Simulation summary

cubic perovskite CaO₃V
functional: PBEsol+DMFT
maximum dynamically screened moment of a d shell in the paramagnetic state: 0.354 Bohr magnetons
instantaneous d-shell moment (maximum over sites): 1.570 Bohr magnetons
quasiparticle mass enhancement: 1.583

NbZrTi2O8 (P422)
functional: PBEsol+DMFT
maximum dynamically screened moment of a d shell in the paramagnetic state: 0.908 Bohr magnetons
instantaneous d-shell moment (maximum over sites): 1.515 Bohr magnetons

Au₅Fe₃ (P2/m, monoclinic), with the lattice vectors of Fe₃Ir₅
functional: PBEsol+DMFT
maximum dynamically screened moment of a d shell in the paramagnetic state: 2.433 Bohr magnetons
instantaneous d-shell moment (maximum over sites): 2.635 Bohr magnetons

Al₃MnNi₂Y₃ (P-62m, hexagonal), under biaxial strain of -2.25% in the (0001) plane, other dimensions fixed
functional: PBEsol+DMFT
maximum dynamically screened moment of a d shell in the paramagnetic state: 2.538 Bohr magnetons
instantaneous d-shell moment (maximum over sites): 2.923 Bohr magnetons

Fe₂InN (P6₃/mmc, hexagonal)
functional: PBEsol+DMFT
maximum dynamically screened moment of a d shell in the paramagnetic state: 0.633 Bohr magnetons
instantaneous d-shell moment (maximum over sites): 1.913 Bohr magnetons
quasiparticle mass enhancement: 1.898

MnNaO₅P (P-1, triclinic), +1.5% shear deformation between [001] and [010]
functional: PBEsol+DMFT
maximum dynamically screened moment of a d shell in the paramagnetic state: 2.884 Bohr magnetons
instantaneous d-shell moment (maximum over sites): 3.083 Bohr magnetons

Co₂Ni₃ (Immm, orthorhombic), with the lattice vectors of Rh₂Ni₃
functional: PBEsol+DMFT
maximum dynamically screened moment of a d shell in the paramagnetic state: 1.529 Bohr magnetons
instantaneous d-shell moment (maximum over sites): 1.847 Bohr magnetons
quasiparticle mass enhancement: 4.234

MnNiSn4 (P4/mmm)
functional: PBEsol+DMFT
remark: not the ground state
maximum dynamically screened moment of a d shell in the paramagnetic state: 3.284 Bohr magnetons
instantaneous d-shell moment (maximum over sites): 3.464 Bohr magnetons

H₆MnNaRb₂ (P-3m1, trigonal)
functional: PBEsol+DMFT
maximum dynamically screened moment of a d shell in the paramagnetic state: 2.237 Bohr magnetons
instantaneous d-shell moment (maximum over sites): 2.515 Bohr magnetons

FeLi₂Ni (P4mm, tetragonal)
functional: PBEsol+DMFT
maximum dynamically screened moment of a d shell in the paramagnetic state: 2.009 Bohr magnetons
instantaneous d-shell moment (maximum over sites): 2.459 Bohr magnetons

GeSiTi₂ (Pmc2₁, orthorhombic)
functional: PBEsol+DMFT
maximum dynamically screened moment of a d shell in the paramagnetic state: 0.061 Bohr magnetons
instantaneous d-shell moment (maximum over sites): 1.642 Bohr magnetons
quasiparticle mass enhancement: 1.144

MnRhNiAl (Pmmm)
functional: PBEsol+DMFT
maximum dynamically screened moment of a d shell in the paramagnetic state: 3.702 Bohr magnetons
instantaneous d-shell moment (maximum over sites): 3.834 Bohr magnetons

Co₂CuPd₂ (I4mm, tetragonal)
functional: PBEsol+DMFT
maximum dynamically screened moment of a d shell in the paramagnetic state: 1.329 Bohr magnetons
instantaneous d-shell moment (maximum over sites): 1.797 Bohr magnetons
quasiparticle mass enhancement: 3.294

Ag₈Ti₅V (Cmmm, orthorhombic)
functional: PBEsol+DMFT
remark: not the ground state
maximum dynamically screened moment of a d shell in the paramagnetic state: 2.811 Bohr magnetons
instantaneous d-shell moment (maximum over sites): 3.147 Bohr magnetons

O₈Ti₃V (Immm, orthorhombic), (100)-plane biaxial strain: -1.5%
functional: PBEsol+DMFT
maximum dynamically screened moment of a d shell in the paramagnetic state: 0.984 Bohr magnetons
instantaneous d-shell moment (maximum over sites): 1.544 Bohr magnetons

SrRuO3 (P63mc), at 20 GPa
functional: PBEsol+DMFT
maximum dynamically screened moment of a d shell in the paramagnetic state: 0.591 Bohr magnetons
instantaneous d-shell moment (maximum over sites): 1.588 Bohr magnetons
quasiparticle mass enhancement: 1.706